bixbyite In2O3 in Ia-3, vacancy of In next to interstitial H, charge -1, spin 1/2, on the In site with 6 O at a mean 2.19 Å, about C1 symmetry, nucleus: In with 6 O at 2.09 to 2.21 Å, 2.18 Å from the atom with the most spin / r2SCAN on HSE06 geometries (remark: this charge is never the stable one; the isotropic part lacks core polarization) / isotropic hyperfine coupling constant a_iso for ¹¹⁵In: -109 MHz / b(¹¹⁵In) (A∥ = a + 2b): -3.23 MHz
IGZO in P2/m, No. 10, gallium vacancy, Ga and Zn ordered in rows, charge -2, spin 1/2, about Cs symmetry, nucleus: In with 6 O at 2.09 to 2.25 Å, 4.81 Å from the atom with the most spin, mean of 2 alike / DD-PBE0 on HSE06 geometries (remark: this charge is never the stable one; a lower, rearranged state exists; the state is in doubt; the isotropic part lacks core polarization) / isotropic hyperfine coupling constant a_iso for ¹¹⁵In: -9.29 MHz / b(¹¹⁵In) (A∥ = a + 2b): 0.34 MHz